Q: What does r²SCAN with HSE06 band edges give for Li on Ca's site in Ca3Al2As4 (space group C2/c) (site 8f at 0.12 0.37 0.98)?
A: The acceptor level (0/-) above Ev is 0.01 eV and the acceptor level (0/-) below Ec is 1.72 eV.

Q: What does r²SCAN+rVV10 with HSE06 band edges give for a Cu-site vacancy in KCuS (space group No. 62)?
A: The acceptor level (0/-) above Ev is 0.99 eV and the acceptor level (0/-) below Ec is 1.95 eV.

Q: What does r²SCAN with HSE06 band edges give for a native O interstitial in Ga2GeO5 (space group No. 63)?
A: The triple donor level (3+/2+) above Ev is 0.80 eV, the triple donor level (3+/2+) below Ec is 3.75 eV, the double donor level (2+/+) above Ev is 1.27 eV, the double donor level (2+/+) below Ec is 3.27 eV, the donor level (+/0) above Ev is 1.81 eV and the donor level (+/0) below Ec is 2.74 eV.

Q: What does r²SCAN+rVV10 with HSE06 band edges give for Zr on Pa's site in K3PaSn2S6 (space group C2/m)?
A: The acceptor level (0/-) above Ev is 0.02 eV and the acceptor level (0/-) below Ec is 2.04 eV.

Q: What does HSE06 hybrid DFT give for interstitial O in K2Na4Be2O5 (space group P42/mnm) (remark: further charges may be stable)?
A: The transition level (0/2-) above Ev is 2.65 eV and the transition level (0/2-) below Ec is 1.49 eV.

Task: estimate the HSE06 hybrid DFT result for Te-site Nb in alpha-tellurium dioxide (remark: further charges may be stable).
Answer: transition level (+/-) above Ev 2.95 eV and transition level (+/-) below Ec 1.21 eV

Task: estimate the r²SCAN+rVV10 with HSE06 band edges result for a Ba-site vacancy in BaSe3 (barium triselenide) (space group No. 113) (remark: further charges may be stable).
Answer: transition level (0/2-) above Ev 0.51 eV and transition level (0/2-) below Ec 1.41 eV

Task: estimate the HSE06 hybrid DFT result for In-site Mg in Bi3In5S12 (space group No. 12) (site 2c at 0 0 0.5).
Answer: transition level (+/-) above Ev 0.17 eV and transition level (+/-) below Ec 1.92 eV